HSE06 gives interstitial H near the interface of SiO2 on Si(001) under 1.5% biaxial tension (d = 0.4 Å from interface 1 into a-SiO₂, bonding: 1 Si (q = +1), 1 H (q = -1)) (remark: one site in one model; shallow levels aren't counted; includes a wider rearrangement of the stack) a single stable charge state over the full range of EF in the Si gap of 1 e.